DFT results

crystal	symmetry	theory	remark	enthalpy of formation [eV atom⁻¹]	measured
Al2B4As5P	Cm	HSE06	-	-0.09	-
ordered AlP0.4As0.4Sb0.2	R3m	PBEsol	-	-0.39	-
Ta2Sn	P63/mmc	r²SCAN	-	0.18	-
ReIr3	P63/mmc	LDA	doubtful: it includes the strain energy of another functional's geometry	-0.14	-
SrGeSeO6	P312	r²SCAN+D3(BJ)-ATM	-	-1.77	-
ordered ZnS0.625Te0.375	P3m1	LDA	doubtful: it includes the strain energy of another functional's geometry	-0.52	-
Ag6InSb	P-6m2	HSE06	doubtful: it includes the strain energy of another functional's geometry	-0.04	-
Hg5S2SeTe2	C2/m	HSE06	-	-0.06	-
Sr4PbTe5	I4/mmm	r²SCAN	-	-1.73	-
YNi2P2	P-3m1	PET-OMat-S (machine-learned potential)	-	-0.96	-
Hf2ZrSiO8	I-4	LDA	doubtful: it includes the strain energy of another functional's geometry	-3.72	-
Fr4BiAsP4	Fmm2	r²SCAN	-	-0.47	-
BaCaF4	I41/amd	HSE06	-	-4.01	-
LiAlSi2O6	C222	PBEsol	-	-2.88	LiAlSi2O6 (α spodumene, C2/c): formation enthalpy = -730.1 kcal/mol (298 K)
YTiN2	R-3m	r²SCAN+SOC	-	-1.85	-
Ba2Zn3CdO6	C2	r²SCAN+D3(BJ)-ATM	-	-1.98	-
ordered In0.2Ga0.8As0.4P0.6	R3m	HSE06	-	-0.44	-
ZrSnO4	Pc	PBEsol	-	-2.59	-
ScRhNiGa	F-43m	PBEsol	-	-0.73	-
Sn7S3Se4	R3m	PBEsol	-	-0.46	-
TaNbZn2	P4/mmm	LDA	-	-0.06	-
Li2YSbTe4	P2/m	LDA	-	-0.88	-
Co9AlGa2	Immm	r²SCAN	-	-0.16	-
BaGa4	I4/mmm	LDA	-	-0.49	-
MgLa2ZrO6	R-3	LDA	-	-3.57	-
YAlGe	P-62m	r²SCAN	-	-0.63	-
MnPtO4	I41md	HSE06	not the ground state; doubtful: it includes the strain energy of another functional's geometry	-1.06	-
CsLiS	P4/nmm	HSE06	-	-1.26	-
K2AgRhH6	P-3m1	PET-OMAD-S (machine-learned potential)	-	-0.27	-
InNbCu4	F-43m	SCAN	doubtful: it includes the strain energy of another functional's geometry	0.07	-
BaPtO3	Cmcm	HSE06	-	-1.43	-
HfVWSi6	Fmm2	HSE06	doubtful: it includes the strain energy of another functional's geometry	-0.33	-